{"compound": "Mg14NiSn", "space_group": "Amm2", "system": "neutral point defect v(Mg) (site 2 of 7), 32-atom cell, from the pure elements", "method": "BLYP", "remark": "doubtful: it includes the strain energy of another functional's geometry", "defect formation energy [eV]": 0.45}
{"compound": "CaMgIn", "space_group": "I4/mmm", "system": "neutral point defect H(i), 30-atom cell, from the pure elements", "method": "MACE-MPA-0 (machine-learned potential)", "defect formation energy [eV]": -0.31}
{"compound": "Mo15Co", "space_group": "Pm-3m", "system": "neutral point defect v(Mo) (site 2 of 4), 32-atom cell, Mo-rich", "method": "PBEsol", "defect formation energy [eV]": 3.07}
{"compound": "TaSi2", "space_group": "P3212", "system": "neutral point defect v(Si), 27-atom cell, Ta-rich", "method": "MACE-MPA-0 (machine-learned potential)", "defect formation energy [eV]": 1.13}
{"compound": "Na5InS4", "space_group": "P21/m", "system": "neutral point defect v(S) (site 2 of 3), 40-atom cell, from the pure elements", "method": "MACE-MPA-0 (machine-learned potential)", "defect formation energy [eV]": 2.64}
{"compound": "ZrIrCuAl", "space_group": "F-43m", "system": "neutral point defect v(Ir), 32-atom cell, from the pure elements", "method": "r2SCAN", "defect formation energy [eV]": 2.46}
{"compound": "Mo4S7Te", "space_group": "Cm", "system": "neutral Mo vacancy (site 4 of 4), 24-atom cell, from the pure elements", "method": "r2SCAN+rVV10", "remark": "doubtful: it includes the strain energy of another functional's geometry", "defect formation energy [eV]": 5.00}
{"compound": "Y2Ni4ZnAs3", "space_group": "P-4m2", "system": "neutral point defect Ni(i), 30-atom cell, from the pure elements", "method": "HSE06", "remark": "doubtful: it includes the strain energy of another functional's geometry", "defect formation energy [eV]": 1.90}